In$_2$Mg [I4/mmm, #139] by DFT-LDA → volume per atom 22.4 Å³ per atom